Simulation summary

r2SCAN predicts that Sn$_6$TiGa$_{16}$NiO$_{40}$(10-1) surface (space group #1) (spin-paired calculation) has a surface energy of 1.02 J/m².
r2SCAN predicts that α-lead dioxide (space group #60) has a net magnetic moment of 0.00 μB per atom.
r2SCAN gives Hf$_{29}$InN$_{40}$ (space group #12) a density of 10.55 g/cm³, an energy above competing phases of 33 meV/atom, a cohesive energy of 7.19 eV/atom and a states at Fermi level of 0.17 per eV per atom.
r²SCAN, against HSE06's band edges predicts that Pd on the Ag site in ScAg$_3$Sb$_2$S$_6$ (space group #148) has a defect's acceptor level, above the valence-band top of 0.39 eV, a defect's deepest level, from the nearer band edge of 0.39 eV, a peak of the defect's emission of 1.45 eV and a defect's classical barrier to capture of 2.17 eV.
HSE06 predicts that SnZnK$_2$O$_4$ (space group #82) has a calculated band gap of 3.55 eV.
r2SCAN gives Er2OsPd (space group Fm-3m) a formation energy of -0.66 eV per atom.
r2SCAN gives PtTi7O16 (space group P-42m) a net magnetic moment of 0.00 μB per atom.
r2SCAN predicts that the (111) surface of TaW3 (space group Fm-3m) has a surface energy of 3.81 J/m².
r2SCAN gives mawsonite SnFe$_2$Cu$_6$S$_8$ a net magnetic moment of 0.00 μB per atom.
r2SCAN predicts that Zr$_7$Sc$_3$C$_9$ (space group #1) has a bulk modulus of 185 GPa.
r2SCAN gives In$_2$VO$_8$As (space group #38) a shear modulus of 45 GPa and a Young's modulus of 115 GPa.
r²SCAN+rVV10 gives a neutral O vacancy defect in CuBa$_2$O$_3$ (space group #71) a change of the net moment by a vacancy of 0.00 μB.